{"compound": "BaMgAg2V2O8", "space_group": "P-3", "system": "+1.5% uniaxial strain along [1-100]", "method": "DFT-HSE06", "lowest ω_opt(Γ) (< 0 if imaginary) [cm-1]": 39.62}
{"compound": "IrPTe", "space_group": "P2₁3, #198", "method": "PET-MAD-S 1.6 (machine-learned potential)", "lowest ω_opt(Γ) (< 0 if imaginary) [cm-1]": 107.8, "κ_l,avg (300 K) [W m⁻¹ K⁻¹]": 35.28, "mean phonon thermal conductivity κ_ph at 300 K, excluding phonon-isotope scattering [W m⁻¹ K⁻¹]": 37.43}
{"compound": "Ba2TiMnO6", "space_group": "Fm-3m", "method": "DFT-r2SCAN", "remark": "not the ground state", "lowest ω_opt(Γ) (< 0 if imaginary) [cm-1]": -147.1}
{"compound": "Ag₂HgS₃SeSi", "space_group": "Cm, #8", "method": "SevenNet-0 (machine-learned potential)", "lowest ω_opt(Γ) (< 0 if imaginary) [cm-1]": 23.21}
{"compound": "Al₃Ru₂", "space_group": "I4/mmm, #139", "system": "uniaxial [100] strain of -2%", "method": "PET-OMat-S (machine-learned potential)", "lowest ω_opt(Γ) (< 0 if imaginary) [cm-1]": 142.3}
{"compound": "PtRh₅", "space_group": "P4/mmm, #123", "system": "lattice parameters set to Pd₅Pt values", "method": "PET-OMAD-S (machine-learned potential)", "lowest ω_opt(Γ) (< 0 if imaginary) [cm-1]": 78.92}
{"compound": "CuAu-type IrNb", "system": "uniaxial [100] strain of -1%", "method": "DFT-r2SCAN", "lowest ω_opt(Γ) (< 0 if imaginary) [cm-1]": 148.2}
{"compound": "NaCl-type barium oxide", "system": "+3% shear, axes [001] and [110]", "method": "DFT-PBEsol", "lowest ω_opt(Γ) (< 0 if imaginary) [cm-1]": 77.06}
{"compound": "ClLuTe", "space_group": "P4/nmm, #129", "method": "DFT-r2SCAN", "lowest ω_opt(Γ) (< 0 if imaginary) [cm-1]": 58.11}
{"compound": "KLiS₂Sn", "space_group": "C2/m, #12", "method": "DFT-PBEsol", "lowest ω_opt(Γ) (< 0 if imaginary) [cm-1]": 36.58, "direction-averaged optical dielectric constant": 5.018, "n_avg (long-wavelength limit, mean over directions)": 2.240}
{"compound": "D03 triiron aluminide", "system": "+2% biaxial strain parallel to (001), zero out-of-plane strain", "method": "DFT-r2SCAN", "lowest ω_opt(Γ) (< 0 if imaginary) [cm-1]": 155.4}
{"compound": "Ag2CdPbSe2Te2", "space_group": "Fmm2", "method": "PET-OMAD-S (machine-learned potential)", "lowest ω_opt(Γ) (< 0 if imaginary) [cm-1]": 24.95}
{"compound": "C3S2", "space_group": "Cmce", "system": "at 1 GPa", "method": "PET-OMAD-S+D3(BJ) (machine-learned potential)", "remark": "doubtful: it relaxed to a cell whose proportions differ from the given one's by over 8%", "lowest ω_opt(Γ) (< 0 if imaginary) [cm-1]": 45.46}
{"compound": "HfW", "space_group": "P4/nmm, #129", "method": "DFT-r2SCAN", "lowest ω_opt(Γ) (< 0 if imaginary) [cm-1]": 93.94, "phonon-limited basal-plane resistivity at 300 K [uOhm cm]": 43.31, "e-ph resistivity at 300 K (I ∥ c) [uOhm cm]": 93.96, "electron-phonon coupling strength λ": 1.490, "300 K electron mean free path [nm]": 1.962}
{"compound": "AlAs₃Ga₂", "space_group": "I4̄m2, #119", "method": "DFT-PBEsol", "lowest ω_opt(Γ) (< 0 if imaginary) [cm-1]": 71.69, "κ_l,avg (300 K) [W m⁻¹ K⁻¹]": 30.28, "κ_L perpendicular to c at 300 K [W m⁻¹ K⁻¹]": 32.64, "mean phonon thermal conductivity κ_ph at 300 K, excluding phonon-isotope scattering [W m⁻¹ K⁻¹]": 30.69}
{"compound": "AsBr₄Sb₃Te₄", "space_group": "Cm, #8", "method": "rVV10", "lowest ω_opt(Γ) (< 0 if imaginary) [cm-1]": 37.57}